| Formula | Space group | Case | Method | Remark | Result |
|---|---|---|---|---|---|
| Hf2PdSi2 | C2/m | As substituting for Si (next to 5 Hf, 3 Pd and 1 Si), 1 in 12 | HSE06 hybrid DFT | doubtful: it includes the strain energy of another functional's geometry | ΔE_sub 0.45 eV |
| Nb₄VTl | Amm2 | - | r²SCAN-L | - | density of electronic states g(E) within roughly 0.4 eV on either side of the Fermi level 0.942 states/eV per atom |
| AgCuNiSn | Ama2 | Au substituting for Cu, 1 in 8 | r²SCAN+SOC | doubtful: it includes the strain energy of another functional's geometry | ΔE_sub 0.05 eV |
| RbBeI₃ | C2/m | Te dopant on an I site (3-fold site), 1 of 18 replaced | HISS | - | calculated width of the largest electronic gap close to EF 2.754 eV; calculated ε(lowest unoccupied) − ε(highest occupied) 2.018 eV; M_tot per cell 1 Bohr magnetons; highest spin magnetic moment among all atomic sites 0.391 Bohr magnetons |